Ti diffusion along the Σ11 (332)[1-10] symmetric tilt grain boundary in bcc Mo was studied in DFT-r2SCAN (remark: this method missed its lab check), where its E_seg relative to the most stable bulk Mo site (negative = bound) equals 0.10 eV.